Simulation summary

r2SCAN+rVV10 run on Cs₂Pd₃Se₄ (Fmmm) finished: formation energy = -0.9 eV atom⁻¹
DFT (r2SCAN) run on LaBiSe (P4/nmm) finished: formation energy = -1.7 eV atom⁻¹
DFT (r2SCAN) run on MgSc2O4 (Fd-3m) finished: formation energy = -3.6 eV atom⁻¹
HSEsol run on Ge2Te3 (R-3c) finished: formation energy = 0.0 eV atom⁻¹
r2SCANh run on LiNb₂O₅ (P1̄) finished: formation energy = -2.8 eV atom⁻¹
r2SCANh run on rhombohedral In₂O₃ finished: formation energy = -1.8 eV atom⁻¹ [observed: formation enthalpy = -925.92 kJ/mol (α, 298 K)]
DFT (r2SCAN) run on Gd2Mn2Si2C (C2/m) finished: formation energy = -0.6 eV atom⁻¹
DFT (r2SCAN) run on Zn₂InGaO₅ (P6₃/mmc) finished: formation energy = -1.8 eV atom⁻¹